Computed values

| compound | system | theory | remark | quadrupole coupling C_Q of ¹⁷O [MHz] |
|---|---|---|---|---|
| amorphous InGaZnO4 of low density (4.75 g/cm³) | O atom (bonded to 1 In, 1 Ga and 1 Zn; 3.73 Å from the defect) at interstitial H (charge +1; as a hydroxyl; nearest metals Ga at 2.5 Å, Ga at 2.7 Å, In at 2.8 Å, Ga at 3.3 Å and Ga at 3.9 Å) | LAK on r2SCAN geometries | such values missed their lab check; a learned potential made the glass; includes a lasting rearrangement of the glass | 5.16 |